Within PBEsol ΔSCF on r²SCAN+rVV10 geometries, a surface Hf atom (bonded to 4 O and 2 F, and to F of the adsorbate; 3.2 Å below the adsorbate-free surface's top heavy atom) beside intact adsorbed SiF4 on F-terminated amorphous HfO2 (6.7 F nm⁻²) (coverage 0.84 per nm²) (remark: its lab check passed, but had no case like this; one small patch, and a learned potential made the glass; the surface is metastable, as it has a lower form; a bond of the surface opens; less sure for a transition metal in a compound) is found to have a binding energy offset of the hafnium 4f7/2 photoemission peak from the substrate's own peak of 0.94 eV.